DFT results

DFT (r2SCAN) run on Ba2Sb2O5 [P21/c] finished: computed smallest direct gap = 2.156 eV